Bi2AlS4I (space group C2/m, no. 12) was studied in r2SCAN+rVV10, where its effective hole mass for density of states calculations equals 3.3 m₀, its N_v at room temperature equals 1.5e+20 per cm³ and its energy separation ΔE to the next valence band equals 0.07 eV.

C10H8CdCl2N2 (space group Pban, no. 50) was studied in r2SCAN+rVV10, where its effective hole mass for density of states calculations equals 7.4 m₀, its N_v at room temperature equals 5.1e+20 per cm³ and its energy separation ΔE to the next valence band equals 0.00 eV.

diphosphorus triselenide (space group P21/c, no. 14) was studied in r2SCAN+rVV10, where its effective hole mass for density of states calculations equals 3.4 m₀, its N_v at room temperature equals 1.6e+20 per cm³ and its energy separation ΔE to the next valence band equals 0.00 eV.

SeOF (space group P1, no. 1) was studied in r2SCAN+rVV10, where its effective hole mass for density of states calculations equals 3.3 m₀, its N_v at room temperature equals 1.5e+20 per cm³ and its energy separation ΔE to the next valence band equals 1.09 eV.